Relaxed structures from a DFT study of interstitial O near the interface of amorphous ZrO2 on amorphous SiO2

They can include metastable forms and reference structures, such as a clean host or a free molecule. Learned potentials proposed many of the starting structures, and made any amorphous part.

A periodic cell (O301Si70Zr80, charge +1, net moment 1 μB), relaxed in HSE06:
451
Lattice="11 11 0 -11 11 0 0 0 24.5741" pbc="T T T"
Zr -2.961 7.376 0.147
O -3.957 14.694 0.116
O 6.98 14.707 0.136
Zr -2.959 18.375 0.138
Zr 3.291 10.786 0.249
Si -2.988 13.385 0.212
Zr -7.706 10.794 0.259
Si 7.95 13.398 0.251
O 0.745 8.728 0.502
O 0.718 19.771 0.515
O 1.206 3.282 0.588
O 1.206 14.291 0.585
Zr -6.673 7.626 0.93
Zr 4.327 7.616 0.913
O -3.941 12.263 0.956
O 6.994 12.278 0.989
O -1.726 2.834 1.114
O -1.681 13.817 1.101
Zr -0.388 4.657 1.181
O 6.236 8.03 1.242
Zr -0.377 15.671 1.184
O -4.762 8.034 1.256
Zr -0.203 10.358 1.332
O -9.382 11.3 1.3
O 1.607 11.281 1.308
O -1.973 8.737 1.421
O -1.991 19.748 1.42
Zr -0.21 21.416 1.364
O -2.272 5.874 1.542
Zr -3.73 10.101 1.519
Zr 7.246 10.096 1.505
O -2.265 16.871 1.516
O 3.4 9.277 1.928
O -7.022 11.901 1.924
O 3.974 11.899 1.902
O -7.605 9.282 1.958
O -1.948 11.147 2.037
O 9.004 11.164 2.026
Zr -8.775 13.123 2.132
Zr 2.232 13.136 2.108
O 0.656 5.873 2.338
O 0.663 16.91 2.329
O 3.459 6.705 2.506
O 3.472 17.715 2.525
O -6.823 14.389 2.559
O 4.188 14.39 2.56
Zr -5.327 12.975 2.739
Zr 5.664 12.974 2.752
O 0.171 1.453 2.984
O 0.216 9.1 2.989
O -5.138 10.805 2.973
O 5.832 10.806 2.971
O 0.21 12.543 2.993
O -3.604 14.034 3.025
O 7.383 14.032 3.045
O 0.211 20.144 3
Zr -1.722 12.913 3.144
Zr -1.737 1.908 3.163
Zr -3.091 4.996 3.233
Zr -3.097 16.008 3.213
O -1.172 4.14 3.271
Zr 1.68 7.646 3.285
O -3.444 9.125 3.344
O 7.536 9.146 3.337
O -1.165 15.164 3.255
Zr 1.689 18.696 3.292
Zr -1.643 8.27 3.447
Zr -1.653 19.304 3.44
O 1.559 3.48 3.487
Zr 3.721 10.473 3.539
O 1.617 14.545 3.461
Zr -7.246 10.48 3.566
Zr 4.014 5.082 3.727
O -5.011 5.483 3.727
Zr 3.996 16.082 3.729
O -5.015 16.519 3.681
O -8.454 12.013 3.992
O 2.571 12.047 3.977
Zr 0.399 4.995 4.402
O -2.635 6.644 4.395
O -2.78 11.604 4.426
O 8.212 11.604 4.438
Zr 0.4 16.043 4.372
O -2.638 17.674 4.36
O -0.049 7.114 4.482
O -0.05 18.155 4.466
O -8.224 8.789 4.563
O 2.744 8.778 4.552
O 2.222 5.986 4.653
O -5.656 12.695 4.662
O 5.374 12.698 4.696
O 2.222 17.018 4.661
Zr -4.265 10.09 4.915
Zr 6.698 10.115 4.896
Zr 1.146 13.042 5.039
Zr 1.153 1.991 5.102
O -0.992 13.37 5.241
O -0.983 2.349 5.273
O -6.26 10.173 5.28
O 4.702 10.175 5.252
O -1.706 9.071 5.359
O -7.101 14.884 5.384
O 3.882 14.887 5.396
O -1.726 20.11 5.358
O 6.186 8.189 5.537
O -3.362 15.438 5.487
O -3.337 4.406 5.576
O -4.799 8.164 5.562
O 4.511 6.298 5.654
O 0.302 11.2 5.662
O 4.509 17.294 5.667
Zr -4.429 6.2 5.78
O -10.693 11.175 5.827
Zr -4.422 17.237 5.759
O 1.298 3.889 5.904
O 1.271 14.917 5.884
O -0.802 5.304 6.112
Zr -1.76 11.399 6.149
O -0.807 16.337 6.07
Zr -6.822 8.38 6.234
Zr 4.165 8.382 6.214
Zr 9.227 11.352 6.151
Zr -1.126 7.321 6.297
Zr -1.124 18.349 6.29
Zr -6.52 13.189 6.41
Zr 4.464 13.2 6.406
Zr -1.932 14.672 6.613
Zr -1.892 3.628 6.693
Zr 2.804 5.167 6.67
O -8.55 12.628 6.73
O 2.433 12.625 6.703
Zr 2.777 16.176 6.663
O -3.626 10.653 6.765
O 7.32 10.659 6.764
O -2.895 17.794 7.134
O -2.884 6.75 7.168
O 0.494 8.113 7.229
Zr 0.942 10.152 7.185
O 0.513 19.097 7.197
O 8.405 12.832 7.254
O -2.564 12.862 7.263
O 2.853 9.681 7.395
Zr -10.104 10.129 7.392
O -8.176 9.73 7.481
O 3.24 7.016 7.586
O 4.901 11.546 7.614
O -6.056 11.561 7.646
O -5.023 13.879 7.614
O 3.211 18.025 7.564
O 5.926 13.861 7.688
O -1.04 10.393 7.841
O 9.827 10.333 7.903
O 3.499 3.69 7.997
O -5.873 8.741 8.001
O 5.13 8.784 7.983
O 3.443 14.692 8.018
O 0.065 3.06 8.141
O 1.261 5.562 8.075
O 1.275 16.538 8.1
O -5.133 5.75 8.193
O 0.113 14.009 8.174
O -5.099 16.775 8.159
Zr -4.165 11.975 8.33
Zr 6.774 11.961 8.301
O -2.104 15.286 8.532
Zr 1.892 13.232 8.639
Zr 1.906 2.296 8.663
O -2.193 4.15 8.721
O 1.138 11.338 8.798
Zr 1.692 7.437 8.88
O -10.099 11.496 8.93
Zr 1.714 18.423 8.894
Zr -3.146 17.051 9.05
Zr -3.165 6.05 9.075
Zr -6.914 10.351 9.086
Zr 4 10.369 9.051
Zr -5.759 14.971 9.281
Zr 5.121 15.003 9.337
Zr -0.112 15.64 9.34
Zr -0.048 4.615 9.395
O -1.163 6.458 9.431
Zr -6.068 7.361 9.439
Zr 4.943 7.39 9.382
O -1.155 17.516 9.37
O -7.601 12.28 9.645
O -4.859 10.434 9.713
O 6.09 10.48 9.727
O 8.49 12.162 9.73
O 3.489 12.366 9.652
O 0.459 19.938 9.659
O -7.768 8.492 9.777
O 3.22 8.514 9.751
O 0.454 8.879 9.823
Zr -0.769 10.724 9.839
Zr 10.108 10.824 9.812
O -2.485 12.048 9.758
O -4.025 7.606 9.906
O 6.963 7.626 9.898
O 3.872 5.781 10.005
O 3.819 16.78 10.038
O -4.884 13.196 10.06
O 1.581 3.655 10.237
O 6.086 13.256 10.165
O -4.12 4.673 10.331
O -4.023 15.609 10.261
O 1.459 14.575 10.426
Zr -2.955 3.005 10.513
O 1.144 6.255 10.581
O 1.118 17.285 10.605
O 9.071 9.291 10.715
Zr -2.95 13.845 10.685
O -1.864 9.236 10.836
O -1.115 14.728 10.992
Zr -0.554 18.695 11.006
O -1.079 3.704 11.126
Zr -0.536 7.584 11.095
Zr -3.887 9.357 11.114
Zr 7.057 9.363 11.105
O -0.026 11.97 11.129
O -6.836 14.622 11.066
O 4.062 14.66 11.163
Zr 2.731 5.016 11.421
O -5.842 8.325 11.422
O 5.13 8.343 11.4
O -7.081 10.569 11.41
O 3.887 10.608 11.402
O -0.373 1.18 11.465
Zr -6.832 12.664 11.589
Zr 4.263 12.694 11.561
Zr 2.639 16.086 11.593
O -10.8 11.051 11.771
O -2.061 6.56 12.046
Zr 0.297 13.655 12.02
O -2.014 17.697 12.041
Si -6.786 9.286 12.342
Si 4.183 9.311 12.311
O -3.614 10.837 12.341
O 7.487 10.914 12.266
O 2.444 12.933 12.525
O -8.503 13.021 12.591
O -3.033 13.362 12.558
O 8.17 13.414 12.595
O 0.396 18.907 12.687
O 0.411 7.501 12.819
Zr -0.782 2.893 12.966
O -5.482 12.577 13.003
O 5.647 12.672 12.986
O 3.427 5.848 13.126
O -3.75 8.149 13.133
O 7.267 8.241 13.126
O 2.931 8.696 13.129
O 1.036 15.384 13.138
O -8.035 8.68 13.174
Si -3.936 12.163 13.192
Si 7.163 12.192 13.164
O 3.5 16.893 13.2
Si -2.636 6.992 13.462
O 5.233 9.778 13.502
Si -2.578 18.113 13.47
O 0.635 4.221 13.57
O -5.773 9.713 13.569
O 0.316 12.893 13.868
O 0.266 1.62 13.991
Si 1.845 12.433 13.975
Si -9.123 12.466 13.974
O -8.741 10.928 14.147
O 1.961 10.856 14.073
Si 0.092 18.687 14.245
O -3.301 5.763 14.293
Si -4.828 8.636 14.299
Si 6.156 8.699 14.272
O -3.258 16.947 14.349
Si 0.031 7.532 14.368
O -1.575 7.747 14.432
O -1.339 15.244 14.399
O -1.51 18.884 14.42
Si 4.293 6.063 14.468
O 5.31 7.356 14.511
Si -8.621 9.391 14.526
Si 2.283 9.358 14.475
O -5.615 7.27 14.59
Si 0.254 15.649 14.572
Si 4.304 17.041 14.585
O -3.56 11.901 14.74
O 7.601 11.924 14.701
O -5.903 15.671 14.69
O -1.476 4.043 14.815
O 0.457 17.231 14.809
O 4.977 15.583 14.869
O 0.927 8.686 15.024
O 0.969 19.79 15.018
Si 0.133 4.619 15.058
O 2.732 13.134 15.102
O 0.302 6.187 15.226
O -8.416 13.278 15.174
Si -2.576 15.815 15.296
O -3.944 9.352 15.443
O 7.039 9.425 15.425
Si -2.801 4.81 15.496
O 3.342 9.326 15.687
O -7.617 9.247 15.785
O 3.453 6.294 15.859
Si -3.398 10.832 15.918
Si 7.72 10.855 15.905
O -3.769 14.849 15.851
O 0.69 14.942 15.958
O 3.491 17.357 15.968
O 7.067 14.822 16.076
Si -5.385 14.96 16.05
O -6.076 13.518 16.319
Si 5.436 14.87 16.255
O 0.555 3.895 16.407
O -1.883 10.898 16.496
O 9.255 10.897 16.454
Si -7.598 13.034 16.543
O 4.821 13.397 16.534
Si 3.258 12.962 16.615
O -1.848 16.441 16.593
O -2.168 5.674 16.686
O -7.728 11.516 17.026
O 0.16 12.515 16.988
O 2.905 11.48 17.116
O 0.373 1.348 17.188
Si -7.629 9.94 17.242
Si 3.313 9.933 17.183
O -4.321 11.228 17.177
O 6.885 11.312 17.198
Si 4.165 6.207 17.323
Si 0.781 14.007 17.269
O -5.913 15.865 17.306
Si 4.226 17.252 17.418
O 4.876 15.758 17.496
Si 0.958 2.833 17.565
O -5.462 7.189 17.591
O 2.37 13.913 17.575
O 2.568 2.864 17.669
O 5.197 7.41 17.652
Si 10.026 11.591 17.715
Si -1.08 11.704 17.654
O 4.771 9.952 17.773
O -6.26 9.669 18.003
O 2.401 9.011 18.133
Si -2.149 16.741 18.144
O -8.706 9.232 18.217
O -3.478 17.588 18.224
Si -2.071 5.747 18.298
Si 6.162 10.426 18.323
Si -4.857 10.313 18.374
O -1.959 12.838 18.439
O 3.043 6.408 18.475
O 9.188 12.753 18.503
O 0.024 14.543 18.604
O 3.178 17.7 18.554
O -0.743 6.549 18.706
Si 6.388 7.553 18.739
O -3.931 9.02 18.693
O 6.959 9.068 18.699
O -0.639 10.659 18.811
O -0.937 17.585 18.759
O -2.133 4.269 18.9
O -3.312 6.504 18.915
Si -4.524 7.519 18.867
O 10.32 10.481 18.85
O 0.293 3.251 18.977
O -2.416 15.377 18.957
Si 2.623 7.814 19.206
Si -1.424 14.148 19.242
Si 2.538 19.017 19.276
Si -1.264 3.016 19.373
O 5.963 11.31 19.637
O -5.015 11.224 19.675
O 1.136 18.61 19.875
O 1.259 7.574 19.97
Si -0.289 7.241 20.093
Si -0.387 18.232 20.118
O 5.956 7.119 20.244
O -5.264 7.287 20.276
O 3.695 8.308 20.329
Si -1.105 10.233 20.307
O -1.07 8.625 20.404
Si 9.835 10.184 20.371
O -7.528 8.487 20.529
O -1.177 19.584 20.544
O -2.596 10.741 20.652
O 8.357 10.756 20.662
Si -4.005 11.478 20.891
Si 6.947 11.499 20.885
O -1.403 13.909 20.856
O -1.413 2.838 20.976
O -3.835 13.063 21.037
O 7.119 13.081 21.064
O -0.533 6.187 21.307
Si 4.756 7.511 21.264
Si -6.411 7.637 21.345
O -0.511 17.155 21.326
O -0.11 10.938 21.374
O 10.845 10.928 21.399
Si -2.691 13.857 21.847
Si -2.738 2.837 21.906
O 3.975 6.229 21.864
O 3.868 17.306 21.913
O -4.715 10.926 22.222
O 6.22 10.912 22.189
O -3.252 15.319 22.225
O -3.26 4.316 22.264
O 5.388 8.44 22.454
O -5.68 8.494 22.534
O 0.988 1.9 22.809
O 1.025 7.532 22.797
Si -10.597 11.373 22.842
Si 0.414 11.363 22.831
O 0.982 12.896 22.814
O 1.028 18.549 22.811
Si -0.341 6.606 22.864
O -5.825 15.203 22.948
O 5.149 15.262 22.913
Si -0.322 17.602 22.873
O 2.575 4.125 22.994
O 2.56 15.135 22.997
Si 3.862 5.144 23.079
O -9.307 10.319 23.145
O 1.704 10.308 23.143
Si 3.823 16.181 23.091
Si 6.093 9.697 23.211
O -1.594 7.47 23.34
Si -4.905 9.728 23.251
O 8.452 13.042 23.315
O -2.464 13.075 23.265
O -1.583 18.456 23.348
Si -4.367 4.638 23.411
Si -4.335 15.618 23.399
Si 1.965 2.818 23.739
Si 1.574 8.708 23.723
Si 1.955 13.824 23.738
Si 1.556 19.73 23.744
O -4.254 6.166 23.831
O -4.242 17.149 23.816
O -0.227 5.386 23.933
O -0.198 16.384 23.938
O -3.522 9.349 24.004
O 7.477 9.351 23.978
O -0.572 11.064 24.046
O -7.864 8.672 24.111
O 3.154 8.653 24.076
O 10.427 11.105 24.069
O -7.904 12.813 24.324
O 3.083 12.816 24.329
O 3.886 5.967 24.462
O 5.235 10.23 24.5
O -5.749 10.274 24.541
O 3.873 16.969 24.494

A periodic cell (O301Si70Zr80), relaxed in HSE06:
451
Lattice="11 11 0 -11 11 0 0 0 24.5741" pbc="T T T"
Zr -2.957 7.379 0.145
O -3.958 14.698 0.104
O 7.028 14.697 0.087
Zr -2.957 18.369 0.143
Si -2.996 13.385 0.209
Si 7.999 13.391 0.212
Zr -7.713 10.784 0.265
Zr 3.313 10.786 0.253
O 0.764 8.755 0.54
O 0.733 19.733 0.497
O 1.204 3.29 0.587
O 1.22 14.282 0.577
Zr -6.677 7.61 0.927
Zr 4.332 7.608 0.933
O -3.957 12.266 0.946
O 7.044 12.271 0.954
O -1.697 2.827 1.107
O -1.688 13.815 1.1
Zr -0.395 4.666 1.181
O -4.769 8.024 1.24
O 6.242 8.024 1.245
Zr -0.382 15.654 1.179
O -9.408 11.29 1.298
O 1.633 11.291 1.302
Zr -0.214 21.365 1.324
O -1.983 8.742 1.426
Zr -0.192 10.404 1.367
O -1.98 19.739 1.424
O -2.276 5.874 1.536
Zr -3.738 10.103 1.514
Zr 7.263 10.105 1.509
O -2.27 16.856 1.507
O -7.602 9.281 1.938
O 3.429 9.288 1.932
O -7.04 11.896 1.922
O 3.983 11.909 1.911
O -1.974 11.152 2.034
O 9.038 11.154 2.028
Zr -8.785 13.127 2.129
Zr 2.232 13.131 2.117
O 0.653 5.887 2.332
O 0.653 16.886 2.332
O 3.447 6.709 2.519
O 3.451 17.706 2.517
O -6.825 14.382 2.56
O 4.172 14.393 2.572
Zr -5.34 12.969 2.747
Zr 5.665 12.98 2.759
O 0.194 1.516 3.009
O 0.206 9.133 3.006
O -5.162 10.809 2.97
O 5.848 10.821 2.969
O 0.181 12.476 2.965
O -3.619 14.028 3.011
O 7.388 14.037 3.028
O 0.213 20.124 2.99
Zr -1.729 1.911 3.159
Zr -3.1 5.004 3.239
Zr -1.736 12.907 3.153
Zr -3.11 15.995 3.202
O -1.173 4.153 3.265
Zr 1.665 7.669 3.29
O -3.467 9.137 3.342
O 7.542 9.152 3.337
O -1.183 15.151 3.255
Zr 1.669 18.663 3.294
Zr -1.657 8.294 3.448
O 1.604 3.522 3.481
Zr 3.728 10.479 3.549
O 1.562 14.505 3.467
Zr -1.653 19.306 3.456
Zr -7.278 10.471 3.56
Zr 3.98 5.07 3.729
O -5.024 5.51 3.701
Zr 3.996 16.088 3.74
O -5.036 16.507 3.667
O -8.458 12.019 3.988
O 2.553 12.037 3.977
Zr 0.395 5.016 4.389
O -2.649 6.671 4.385
O -2.798 11.605 4.426
O 8.218 11.607 4.429
Zr 0.382 16.017 4.386
O -2.662 17.667 4.352
O -0.063 7.134 4.468
O 2.743 8.791 4.545
O -0.073 18.132 4.47
O -8.246 8.777 4.55
O 2.211 6.004 4.665
O -5.641 12.707 4.681
O 5.359 12.711 4.69
O 2.205 17.001 4.658
Zr -4.301 10.109 4.907
Zr 6.701 10.125 4.902
Zr 1.135 2.002 5.084
Zr 1.137 13.016 5.064
O -0.996 13.358 5.24
O -0.989 2.358 5.259
O -6.299 10.183 5.276
O 4.703 10.183 5.26
O 3.894 3.896 5.404
O -1.723 9.093 5.359
O 3.877 14.892 5.401
O -1.732 20.091 5.372
O -3.359 4.434 5.515
O -4.83 8.184 5.544
O 6.181 8.197 5.529
O -3.379 15.425 5.484
O 4.509 6.304 5.663
O 0.297 11.182 5.711
Zr -4.438 17.243 5.714
O 4.497 17.299 5.668
Zr -4.442 6.23 5.768
O -10.707 11.18 5.8
O 1.277 3.899 5.898
O 1.267 14.907 5.89
O -0.807 5.328 6.087
Zr -1.775 11.375 6.149
O -0.829 16.315 6.078
Zr -6.854 8.386 6.237
Zr 4.157 8.389 6.232
Zr 9.214 11.383 6.171
Zr -1.153 7.329 6.299
Zr -1.164 18.319 6.301
Zr -6.518 13.202 6.423
Zr 4.459 13.205 6.427
Zr -1.959 14.654 6.631
Zr -1.925 3.661 6.655
Zr 2.775 5.171 6.678
O 2.428 12.643 6.705
O -8.545 12.651 6.709
Zr 2.768 16.165 6.68
O -3.674 10.662 6.763
O 7.306 10.685 6.76
O -2.944 17.758 7.137
O -2.922 6.776 7.153
O 0.485 8.062 7.229
Zr 0.902 10.105 7.24
O 8.384 12.867 7.238
O 0.462 19.058 7.215
O -2.589 12.844 7.252
O 2.835 9.716 7.406
Zr 0.835 21.101 7.361
O -8.218 9.711 7.469
O 3.167 7.026 7.551
O -6.094 11.558 7.642
O 4.89 11.563 7.63
O 3.183 18.022 7.561
O -5.045 13.873 7.68
O 5.922 13.881 7.692
O -1.118 10.342 7.835
O 9.808 10.375 7.909
O 3.469 3.692 8.027
O -5.902 8.744 7.996
O 5.106 8.734 7.996
O 3.438 14.684 8.03
O 1.28 5.495 8.138
O 1.263 16.526 8.114
O 0.068 3.043 8.157
O -5.151 5.761 8.209
O 0.068 14.029 8.158
O -5.173 16.76 8.245
Zr -4.202 11.961 8.328
Zr 6.778 11.996 8.324
Zr 1.885 2.271 8.616
O -2.151 4.262 8.579
Zr 1.858 13.239 8.636
O -2.156 15.265 8.553
O 1.008 11.387 8.779
O -10.086 11.494 8.818
Zr 1.68 7.394 8.915
Zr 1.692 18.423 8.899
Zr -3.182 6.032 9.067
Zr -6.967 10.344 9.076
Zr 4.02 10.356 9.063
Zr -3.191 17.037 9.065
Zr -5.838 14.994 9.339
Zr -0.144 15.639 9.347
Zr -0.147 4.613 9.387
O -1.177 6.492 9.392
Zr -6.078 7.362 9.444
Zr 4.912 7.371 9.448
Zr 5.129 14.994 9.367
O -1.193 17.51 9.376
O -7.629 12.278 9.647
O -4.902 10.437 9.714
O 6.085 10.448 9.696
O -2.548 12.077 9.746
O 8.433 12.155 9.718
O 3.383 12.299 9.651
O 0.445 19.947 9.676
O -7.787 8.493 9.778
O 3.193 8.509 9.752
O 0.437 8.896 9.763
Zr -0.829 10.749 9.824
O -4.047 7.603 9.915
O 6.942 7.603 9.927
Zr 10.115 10.868 9.879
O 3.769 5.81 10.063
O 3.816 16.784 10.056
O -4.987 13.196 10.153
O 5.984 13.21 10.178
O -4.091 4.614 10.305
O -4.068 15.6 10.299
O 1.415 14.563 10.425
O 1.42 3.51 10.453
O 1.084 6.223 10.617
O 1.096 17.285 10.605
O 9.076 9.306 10.739
Zr -2.983 13.866 10.695
O -1.905 9.258 10.801
Zr 7.981 13.894 10.755
O -1.121 3.639 11.024
O -1.15 14.733 11.004
Zr -0.57 18.698 11.014
Zr -0.575 7.628 11.066
Zr -3.92 9.354 11.117
Zr 7.06 9.378 11.105
O -6.948 14.646 11.111
O -0.117 11.965 11.159
O 4.01 14.647 11.166
O 0.424 0.575 11.375
O -5.862 8.329 11.432
O 5.122 8.339 11.436
O -7.091 10.582 11.432
O 3.89 10.582 11.421
Zr -6.754 12.67 11.54
Zr 2.631 5.051 11.566
Zr 4.19 12.668 11.569
Zr 2.62 16.083 11.597
O 10.058 11.878 11.79
O -2.055 6.587 12.025
Zr 0.257 13.643 12.039
O -2.024 17.696 12.048
Zr 0.297 2.572 12.112
O -3.627 10.856 12.323
O 7.287 10.912 12.284
Si -6.79 9.297 12.361
Si 4.187 9.305 12.361
O 2.36 12.881 12.518
O -8.524 12.991 12.566
O -3.047 13.377 12.569
O 7.803 13.454 12.624
O 0.389 18.899 12.696
O 0.398 7.7 12.755
O -5.488 12.58 13.029
O -3.724 8.167 13.129
O 5.414 12.56 13.095
O 1.029 15.368 13.142
O 0.887 4.281 13.207
O 3.47 5.87 13.177
O 7.264 8.241 13.15
O -8.027 8.676 13.198
O 2.922 8.7 13.164
Si -3.937 12.166 13.199
Si 6.979 12.185 13.223
O 3.494 16.889 13.194
Si -2.618 6.987 13.459
Si -2.585 18.108 13.479
O -5.757 9.722 13.573
O 5.201 9.739 13.584
O 0.277 12.899 13.899
O 0.418 1.837 13.98
Si 1.799 12.406 13.995
Si -9.031 12.458 14.041
O 1.874 10.829 14.135
O -8.797 10.897 14.169
O -3.312 5.79 14.285
Si 0.063 7.508 14.311
Si -4.808 8.639 14.293
Si 6.162 8.675 14.315
O -3.261 16.927 14.344
Si 0.091 18.666 14.253
O -1.542 7.715 14.433
O -1.34 15.23 14.421
O -1.509 18.859 14.436
Si 4.316 6.045 14.538
Si 2.268 9.338 14.518
O -1.405 4.105 14.647
O -5.616 7.285 14.567
O 5.35 7.315 14.573
Si -8.624 9.368 14.552
Si 0.255 15.628 14.582
Si 4.329 17.035 14.564
Si 0.193 4.5 14.698
O -3.537 11.894 14.739
O 7.455 11.878 14.735
O -5.917 15.631 14.774
O 5.025 15.588 14.822
O 0.462 17.209 14.812
O 0.406 6.078 14.942
O 0.981 19.743 15.049
O 0.955 8.6 15.08
O 2.725 13.116 15.087
O -8.141 13.206 15.136
Si -2.571 15.822 15.312
Si -2.681 4.783 15.395
O -3.925 9.349 15.444
O 7.043 9.376 15.481
O 3.343 9.341 15.72
O -7.605 9.267 15.803
O 3.465 6.297 15.913
Si -3.376 10.828 15.919
Si 7.693 10.833 15.922
O -3.749 14.865 15.908
O 7.155 14.807 15.99
O 0.692 14.929 15.971
O 3.524 17.335 15.958
O 0.711 3.814 16.068
Si -5.361 14.957 16.142
Si 5.535 14.874 16.19
O 9.246 10.889 16.419
O -1.862 10.901 16.503
O 4.867 13.419 16.472
O -5.988 13.504 16.486
O -2.097 5.642 16.633
Si -7.522 13.018 16.609
Si 3.31 12.982 16.583
O -1.843 16.482 16.592
O 0.207 12.497 17.008
O 0.369 1.362 17.092
O -7.727 11.513 17.116
O 2.977 11.511 17.131
Si 3.333 9.953 17.21
O -4.307 11.228 17.17
O 6.902 11.281 17.248
Si -7.62 9.929 17.273
Si 0.826 13.994 17.277
Si 0.944 2.88 17.36
Si 4.172 6.216 17.375
O 4.991 15.766 17.445
O -5.903 15.877 17.38
Si 4.283 17.232 17.395
O 2.546 2.884 17.612
O -5.451 7.226 17.579
Si 10.036 11.608 17.65
O 2.422 13.932 17.551
O 5.218 7.41 17.688
Si -1.048 11.697 17.661
O 4.782 9.926 17.824
O -6.247 9.672 18.029
Si -2.052 5.742 18.235
O 2.4 9.052 18.165
O -8.688 9.175 18.222
Si -2.124 16.748 18.151
O -3.464 17.57 18.289
Si -4.846 10.331 18.378
Si 6.174 10.405 18.368
O -1.922 12.837 18.443
O 9.193 12.762 18.442
O 3.048 6.44 18.52
O 3.227 17.642 18.545
O 0.079 14.521 18.624
O 0.225 3.384 18.727
O -0.715 6.507 18.706
O -3.917 9.048 18.709
O -0.906 17.594 18.748
O -3.264 6.559 18.835
Si -4.497 7.538 18.846
Si 6.398 7.54 18.783
O 6.973 9.051 18.759
O 10.358 10.516 18.804
O -0.62 10.651 18.822
O -2.216 4.283 18.88
O -2.362 15.372 18.951
Si 2.617 7.85 19.234
Si -1.379 14.142 19.248
Si -1.273 3.057 19.267
Si 2.58 18.954 19.268
O -5.002 11.257 19.669
O 5.976 11.296 19.679
O 1.192 18.526 19.887
O 1.248 7.607 19.987
Si -0.296 7.231 20.084
Si -0.35 18.225 20.111
O 5.941 7.105 20.28
O -5.211 7.265 20.266
Si -1.101 10.22 20.311
Si 9.886 10.205 20.325
O 3.688 8.336 20.363
O -1.095 8.61 20.387
O -7.485 8.453 20.509
O -1.098 19.605 20.511
O 8.403 10.754 20.636
O -2.584 10.752 20.653
O -1.35 2.866 20.886
Si -3.993 11.491 20.889
Si 7.001 11.503 20.889
O -1.377 13.906 20.864
O -3.819 13.075 21.036
O 7.191 13.084 21.042
O -0.523 6.195 21.316
Si 4.746 7.53 21.291
Si -6.364 7.616 21.33
O -0.529 17.157 21.321
O -0.104 10.907 21.392
O 10.891 10.948 21.361
Si -2.672 13.861 21.848
Si -2.654 2.856 21.854
O 3.958 6.258 21.901
O 3.909 17.291 21.907
O -3.208 4.325 22.217
O -4.707 10.933 22.214
O 6.3 10.936 22.216
O -3.233 15.325 22.221
O -5.653 8.491 22.517
O 5.398 8.472 22.46
O 0.994 1.894 22.815
O 1.033 7.536 22.83
Si -10.582 11.364 22.823
Si 0.427 11.355 22.841
O 1.001 12.888 22.808
O 1.034 18.533 22.791
Si -0.338 6.618 22.87
O -5.817 15.215 22.926
O 5.192 15.248 22.884
Si -0.325 17.596 22.869
O 2.584 4.123 23.002
O 2.593 15.122 22.992
Si 3.866 5.147 23.093
O -9.295 10.305 23.138
Si 3.865 16.161 23.08
Si -4.901 9.733 23.242
Si 6.121 9.714 23.221
O 1.719 10.304 23.158
O -1.583 7.494 23.346
O -2.458 13.076 23.266
O 8.545 13.074 23.275
Si -4.318 4.631 23.366
Si -4.328 15.624 23.385
O -1.576 18.458 23.354
Si 1.965 2.818 23.746
Si 1.978 13.814 23.732
Si 1.572 19.71 23.723
O -4.215 6.158 23.794
Si 1.583 8.711 23.755
O -4.236 17.155 23.801
O -0.236 5.391 23.933
O -0.198 16.376 23.933
O 7.495 9.347 23.995
O -3.523 9.358 24.006
O 10.426 11.064 24.032
O 3.168 8.646 24.093
O -7.852 8.651 24.094
O -0.554 11.076 24.064
O -7.91 12.81 24.337
O 3.108 12.808 24.316
O 3.903 5.947 24.489
O -5.758 10.28 24.521
O 5.26 10.253 24.503
O 3.913 16.945 24.485
